First-principles data

Q: What does r²SCAN give for Ti4InSiN2 in P-6m2?
A: The 3d-projected local density of states at the Fermi level per eV per titanium atom is 0.90, the 5s-projected local density of states at the Fermi level per eV per indium atom is 0.008, the 5p-projected local density of states at the Fermi level per eV per indium atom is 0.13, the 3p-projected local density of states at the Fermi level per eV per silicon atom is 0.21 and the 2p-projected local density of states at the Fermi level per eV per nitrogen atom is 0.048.

Task: estimate the r2SCAN+U result for CrMoO4 in I41md.
Answer: Cr atomic magnetic moment μ(Cr) 2.41 μ_B and Mo atomic magnetic moment μ(Mo) 0.67 μ_B